Calculated properties

KBi2NbO6 (No. 12)
functional: r²SCAN
directionally averaged hole effective mass (harmonic mean): 2.083 m_0

Zr4O4TeS3 (I4mm)
functional: LDA (VWN)
directionally averaged hole effective mass (harmonic mean): 0.523 m_0

C10H14O4Pt (No. 2), (001) biaxial strain, ε = +0.5%
functional: HSE
remark: doubtful
directionally averaged hole effective mass (harmonic mean): 2.020 m_0

delafossite AgAlO2 (R-3m), +1.5% uniaxial strain along [11-20]
functional: r²SCAN
remark: doubtful
directionally averaged hole effective mass (harmonic mean): 1.154 m_0